Calculated properties

## the reaction CH3CH(CH3)O* → CH3C(CH3)O* + H* on Co(0001)
rev-vdW-DF2 results
C-H bond length in the transition state (breaking bond): 1.57 Å
abs(ν_imag) at the TS, rigid slab: 888 1/cm
total net Bader charge of the adsorbed species in the TS geometry: -0.58 e
ZPE difference between transition state and initial state: -0.20 eV

## the reaction CH2C(O)O* → CHC(O)O* + H* on Rh(100)
rev-vdW-DF2 results
C-H bond length in the transition state (breaking bond): 1.59 Å
abs(ν_imag) at the TS, rigid slab: 786 1/cm
total net Bader charge of the adsorbed species in the TS geometry: -0.71 e
ZPE difference between transition state and initial state: -0.15 eV

## reaction Ru(acac)2(CO)2* → Ru(CH3C(O)CC(CH3)O)(acac)(CO)2* + H* on Al-terminated RuAl(100) precovered with 4.3 C2H5 per nm², 1.61 nm² cell, acac: acetylacetonate
rev-vdW-DF2 results
C-H bond length in the transition state (breaking bond): 1.52 Å
abs(ν_imag) at the TS, rigid slab: 1108 1/cm
total net Bader charge of the adsorbed species in the TS geometry: -3.07 e
ZPE difference between transition state and initial state: -0.17 eV

## dissociation of adsorbed CH₃CH₂OH into adsorbed CH₃CHOH and H on O-precovered Mo(110) (10.7 O atoms per nm²), A = 1.12 nm²
rev-vdW-DF2 results
remark: the layer has a lower arrangement that the search missed
C-H bond length in the transition state (breaking bond): 1.65 Å
abs(ν_imag) at the TS, rigid slab: 812 1/cm
total net Bader charge of the adsorbed species in the TS geometry: -0.25 e
ZPE difference between transition state and initial state: -0.17 eV

## reaction Ni(tmeda)Cl2* → Ni(CH3N(CH2)CH2CH2N(CH3)CH3)Cl2* + H* on Al/Ni-terminated NiAl(110) precovered with 3.0 CH3CH(CH2)CH3 per nm², 1.64 nm² cell, tmeda: tetramethylethylenediamine
rev-vdW-DF2 results
remark: the barrier may be far too high, as the path may not begin at the reactant's lowest pose; the barrier may be too low, as DFT didn't follow the whole path
C-H bond length in the transition state (breaking bond): 1.60 Å
abs(ν_imag) at the TS, rigid slab: 1027 1/cm
total net Bader charge of the adsorbed species in the TS geometry: -0.92 e
ZPE difference between transition state and initial state: -0.17 eV

## loss of one H atom from adsorbed CH₃C(CH)N to the Co/Si-terminated CoSi₂(110) surface, leaving CH₂C(CH)N* and H*
rev-vdW-DF2 results
C-H bond length in the transition state (breaking bond): 1.74 Å
abs(ν_imag) at the TS, rigid slab: 620 1/cm
total net Bader charge of the adsorbed species in the TS geometry: -2.29 e
ZPE difference between transition state and initial state: -0.18 eV